[DFT-r2SCAN] diamond cubic Si [Fd-3m], sodium at an interstitial site complexed with substitutional platinum, in the q = -1 charge state (remark: such values missed their lab check; the ground state's spin is unsure; one k-point can split like atoms by about 0.3 eV; the frozen core may make Si's shifts 10 to 20% too large): average initial-state Si 2p core-level shift (CLS, binding-energy scale) from pristine bulk for 4 atoms in the shell 4.2 Å from the defect center, lower in value of the shell's 2 environments = -0.46 eV, initial-state ΔEB(Si 2p) w.r.t. perfect crystal (one atom at r = 4.2 Å from defect center, higher-valued of 2 site types at this r) = -0.02 eV, Si 2p binding-energy shift from the defect-free crystal in the initial-state approximation (average of 2 atoms 4.7 Å from the defect center) = -0.32 eV, Si 2p binding-energy shift from the defect-free crystal in the initial-state approximation (average of 2 atoms 4.8 Å from the defect center) = -0.41 eV
[rev-vdW-DF2] two-layer ZrSSe on SnS₂ heterostructure in the AbC BaC stacking, with S-Zr-Se sequence from the bottom in the top layer, stacking notation starts at the bottom, capitals mark anions, common in-plane lattice imposed on the layers (remark: not checked against measurements): electrostatic potential difference (vacuum above minus vacuum below) = -22.6 mV, in-plane rigid-layer mode frequency = 18.7 cm⁻¹, rigid-layer breathing mode frequency = 35.7 cm⁻¹
[DFT-HSE06] C vacancy near the interface of a SiO₂ layer on 4H-SiC(1-100), distance to interface 2: 1.2 Å, within 4H-SiC, site coordination: 4 Si (remark: one site in one model; the carrier is trapped on other atoms nearby; involves a charge that breaks a bond of the interface's own): net magnetic moment (spin only) in charge state -2 = 0.00 μB, d_min(Si–Si) across the vacancy, q = -2 = 2.55 Å
[r2SCAN on HSE06 geometries] tetragonal TiSrO₃, cadmium-on-titanium substitution, charge -1, spin 1/2, about C1 symmetry, nucleus: O with 1 Ti at 1.91 Å, 1 Cd at 2.22 Å and 2 Sr at 2.45 to 2.51 Å, 2.24 Å from the atom with the most spin (remark: this charge is never the stable one; some of the distortion may be the host's own): ¹⁷O quadrupole coupling constant = -8.01 MHz, spin-up minus spin-down electron count in the atom's Voronoi cell = 0.393 electrons
[DD-PBE0 on HSE06 geometries] anatase TiO₂, hydrogen at an interstitial site complexed with an yttrium-on-titanium substitution, charge +1, spin 1/2, about Cs symmetry, nucleus: O with 3 Ti at 1.92 to 2.00 Å, 2.67 Å from the atom with the most spin, mean of 2 alike (remark: a lower, rearranged state exists; the sign means little, as η is near 1): ¹⁷O quadrupole coupling constant = 1.12 MHz
[r2SCAN+rVV10//rev-vdW-DF2] elementary step Ir(cyclo[CH₂CH₂CHCHCH₂CHCHCH])(ads) → Ir(ads) + cyclo[CH₂CH₂CHCHCH₂CHCHCH](ads) on the Ir(100) surface (remark: this method puts whole depositions too far uphill): reaction energy relative to isolated adsorbed species, without coadsorbate interactions = -0.24 eV
[DFT-r2SCAN] additional N atom in a-W₆₄B₂₀N₁₆, one supercell, lowest-energy site, W at 2.07, 2.08, 2.13, 2.25 and 2.32 Å (remark: a most stable site has a host atom moved to another place, and a lower one may have been missed; a learned potential made the glass): Bader atomic charge q(N) = -1.45 e, approximate volume change per added N atom = 4.0 Å3, largest displacement of any host atom (here B) = 3.88 Å
[r2SCAN-D4//ωB97X-D3(BJ)] reactant complex of the gas-phase ligand exchange MoO2(acac)2 + Zn(C2H5)2 → MoO2(C2H5)(acac) + Zn(C2H5)(acac), singlet; acac: acetylacetonate (remark: not checked against measurements): H(298 K) − ΣH(free reactants, 298 K) = -57.4 kJ mol⁻¹
[harmonic transition-state theory on r2SCAN+rVV10//rev-vdW-DF2] Ti(CH₃)Cl₃* + SiH₃* → Ti(CH₃)Cl₂* + SiH₃Cl* step on the (0001) surface of Ti₅Si₃ with mixed Si/Ti termination (remark: the same calculation in rev-vdW-DF2 missed its lab check on barriers; run without spin, with rev-vdW-DF2's change with spin added; the program warned about an electronic state; no saddle was found on the path): common logarithm of the rate constant of the back reaction in s⁻¹ per site, at 300 °C and unit coverages = -0.3
[DD-PBE0 on HSE06 geometries] α-Al2O3 [R-3c], C on O's site next to Mg on Al's site, charge 0, spin 1/2, about C1 symmetry, nucleus: Al with 6 O at 1.83 to 1.98 Å, 2.88 Å from the atom with the most spin: spin-up minus spin-down electron count in the atom's Voronoi cell = 0.006 electrons
[DD-PBE0 on HSE06 geometries] hafnon (HfSiO₄), titanium-on-hafnium substitution, charge -1, spin 1/2, about D2d symmetry, nucleus: Ti with 8 O at 2.12 to 2.27 Å, part of the defect and with the most spin (remark: transition-metal guests' couplings missed their lab check; much of the isotropic part may be the PAW potential's error; the orbital term is left out, and may be large): isotropic HFCC of titanium-47 = 46.5 MHz
[HSE06 on r2SCAN geometries] amorphous In-Zn oxide (In:Zn = 1:5), O atom (bonded to 4 Zn; 3.45 Å from the defect) at an O vacancy (charge +2; the missing O was bonded to 1 In and 3 Zn; nearest metals Zn at 2.0 Å, Zn at 2.2 Å, Zn at 2.5 Å, In at 2.6 Å and In at 3.3 Å) (remark: such values missed their lab check; a learned potential made the glass): ¹⁷O C_Q = -1.35 MHz
[r2SCAN+rVV10] ferroelectric o-phase (Pca21) Hf₀.₅Zr₀.₅O₂ (001) layer between two grounded Ta-terminated TaN (111) contacts, 8 cation planes thick, ordered alloy, rock-salt TaN strained to fit the film, abrupt single-domain model, polarization counted from cubic fluorite, with 1 O added for each outermost cation at its top interface, polarized away from the top interface (remark: not checked against measurements): ratio of the out-of-plane polarization in the middle of the film to that of the bulk = 114 %
[DFT-r2SCAN] non-crystalline In–Ga–Zn oxide with [In]:[Ga]:[Zn] = 1:4:1, O atom (bonded to 2 In and 1 Ga; 3.68 Å from the defect) at an O vacancy (charge 0; the missing O was bonded to 3 Ga; nearest metals Ga at 1.4 Å, Ga at 1.7 Å, Ga at 2.0 Å, Ga at 3.3 Å and Ga at 3.7 Å) (remark: not checked against measurements; a learned potential made the glass; includes a lasting rearrangement of the glass; with the core hole its sign may differ): O 1s BE shift (initial state only) vs. mean O BE of the defect-free film = -0.72 eV, ΔEB(O 1s, initial state) with respect to the same site in the defect-free cell = -0.55 eV
[DFT-r2SCAN] amorphous phase of InGaZnO₄ (270 K/ps quench), O atom (bonded to 1 In, 1 Ga and 1 Zn; to 2 In, 1 Ga and 1 Zn without the defect; 3.02 Å from the defect) at an O vacancy with one H 4.6 Å away (charge +1; as H on metal; the missing O was bonded to 1 In and 3 Zn; the metals nearest to the vacant site are Zn at 1.9 Å, Zn at 2.3 Å, In at 2.6 Å, Zn at 2.9 Å and Ga at 3.2 Å) (remark: such values missed their lab check; a learned potential made the glass; includes a lasting rearrangement of the glass): ¹⁷O C_Q = 2.93 MHz, quadrupole asymmetry parameter η = 0.61
[DFT-r2SCAN] amorphous In-Ga-Zn oxide (In:Ga:Zn = 10:1:1), In atom (bonded to 5 O; 2.26 Å from the defect) at an O vacancy with one H 3.6 Å away (charge -1; as H on metal; the missing O was bonded to 3 In and 1 Zn; the metals nearest to the vacant site are In at 1.7 Å, In at 2.0 Å, In at 2.3 Å, In at 3.5 Å and In at 3.9 Å) (remark: such values missed their lab check, which had only other elements; a learned potential made the glass; it may ionize in a larger cell; metals trap two of the electrons, and in HSE06 such forms are almost never as stable as charge +1): ¹¹⁵In NQCC (C_Q) = 295 MHz, quadrupole asymmetry parameter η = 0.29
[RPBE on r2SCAN geometries] cubic ZrC (zirconium carbide) [Fm-3m], migration of the silver interstitial (remark: not checked against measurements): Em (3D) = 2.69 eV, formation energy of the highest transition state for Ag migration, referenced to bulk Ag = 9.64 eV, relative energy of the true interstitial configuration, referenced to the most stable configuration with the atom on a host site = 1.83 eV, migration barrier for purely interstitial diffusion, without occupying a host lattice site = 0.86 eV
[r2SCAN+rVV10//rev-vdW-DF2] N₂(ads) on RuAl(110) with Al/Ru termination (remark: the same calculation in rev-vdW-DF2 missed its lab check; the slab's lower magnetic state isn't used): chemisorption or physisorption energy (negative if bound) = -0.99 eV, formation energy referenced to gas-phase NH₃ and H₂ = 1.00 eV
[DFT-r2SCAN] gallium zinc oxide (amorphous, 1 Ga per 2 Zn), 84 O atoms, pristine structure from quench run 3 (remark: such values missed their lab check; a learned potential made the glass): mean absolute ¹⁷O quadrupolar coupling constant C_Q over all sites = 3.67 MHz, mean abs(C_Q) of ¹⁷O (37 sites, O–metal CN = 3) = 4.86 MHz, mean abs(C_Q) of ¹⁷O (47 sites, O–metal CN = 4) = 2.74 MHz
[PBEsol on HSE06 geometries] α-GaN, iron-on-gallium substitution complexed with a fluorine-on-nitrogen substitution, charge +2, spin 5/2, about Cs symmetry, nucleus: F with 1 Fe at 2.10 Å and 3 Ga at 2.21 to 2.31 Å, part of the defect, 2.1 Å from the atom with the most spin (remark: in a test radical the isotropic part was over 25% off the all-electron value): isotropic part of the fluorine-19 hyperfine coupling = 64.4 MHz, ¹⁹F dipolar hyperfine coupling T (A∥ = A_iso + 2T) = 16.1 MHz
[DFT-HSE06] zinc-blende SiC, tungsten-on-silicon substitution, 3C polytype, charge +1, spin 1/2, about D2d symmetry, nucleus: W with 4 C at 1.99 Å, part of the defect and with the most spin (remark: transition-metal guests' couplings missed their lab check; much of the isotropic part may be the PAW potential's error; the PAW potential made test molecules' isotropic parts too large; the orbital term is left out, and may be large; the isotropic part lacks core polarization; in a test radical the isotropic part was over 25% off the all-electron value): tungsten-183 principal hyperfine parameter of least magnitude = -64.8 MHz, tungsten-183 principal hyperfine parameter (middle by magnitude) = -64.8 MHz, A(¹⁸³W) principal value (largest in magnitude) = -143 MHz
[PBEsol on r2SCAN geometries] Pt substituting for W in amorphous Ta₄₀W₃₅Si₂₅, averaged over the different sites (remark: not checked against measurements; a learned potential made the glass; only 1 site gave a value; sites were chosen for an easy hop of the host's atom): solute–vacancy binding energy for an adjacent W vacancy (positive = attraction) = 0.31 eV, activation barrier for a jump into an adjacent vacant W site = 2.47 eV, ΔQ relative to W self-diffusion (ΔEm − Eb, vacancy mechanism, Eb > 0 for attraction) = -0.58 eV
[DFT-PBEsol] monoclinic (P21/c) Hf0.5Zr0.5O2 with Sc on 6.25% of the cation sites and H on 3.12% of the anion sites, stress-free, one quasi-random Hf15Zr15Sc2O62H2 cell (remark: not checked against measurements): energy relative to the polar o-phase (Pca2_1) = -60.1 meV per formula unit
[DFT-r2SCAN] InAl3P4 [P-43m], Rh on Al's site, an ordered alloy (remark: the spin is unsure): no. of unpaired electrons for defect charge +2 = 0.0, no. of unpaired electrons for defect charge +1 = 1, on-site magnetic moment of Rh in the +1 charge state, integrated over the PAW sphere = 0.42 μB